Task: estimate the HSE06 on r2SCAN geometries result for an O atom (bonded to 1 In and 3 Zn; 2.89 Å from the defect) at interstitial H (charge -1; as a hydroxyl; nearest metals Zn at 2.2 Å, Zn at 2.2 Å, Zn at 2.6 Å, In at 2.7 Å and In at 2.9 Å) in amorphous In-Zn oxide (In:Zn = 1:2) (remark: such values missed their lab check; a learned potential made the glass; it may ionize in a larger cell; metals trap two of the electrons, and in HSE06 such forms are almost never as stable as charge +1).
Answer: C_Q (e²qQ/h) of ¹⁷O -2.50 MHz

Q: What does r2SCAN give for an In atom (with a share of the trapped electrons; neighbours O at 2.21, 2.26 and 2.31 Å; nearest metal Zn at 2.75 Å; 1.64 Å from the defect) at an O vacancy holding one H (charge -1; as H on metal; the missing O was bonded to 1 In, 1 Ga and 1 Zn; nearest metals In at 1.6 Å, Zn at 1.9 Å, Ga at 2.1 Å, Ga at 3.1 Å and Ga at 3.3 Å) in amorphous indium gallium zinc oxide with an atomic ratio of In:Ga:Zn = 1:2:1 (remark: a learned potential made the glass; it may ionize in a larger cell; metals trap two of the electrons, and in HSE06 such forms are almost never as stable as charge +1; includes a lasting rearrangement of the glass)?
A: The excess s-electron population in the atomic sphere over that of the same atom in the absence of the defect is 0.37.